DFT (LDA) run on GaB5N4P2 (space group Amm2) finished: V/N = 11.8 A^3/atom
DFT (LDA) run on AlB2-type niobium diboride finished: V/N = 8.9 A^3/atom